Computed values

formula & space group & system & method & result \\
\hline
WB3 & P-3m1 & (11-20) surface & r²SCAN & work function 4.8 eV \\
K₁₂WO₆ (potassium tungsten oxide) & P2₁/c, #14 & - & r²SCAN & volume 34 Å³ per atom \\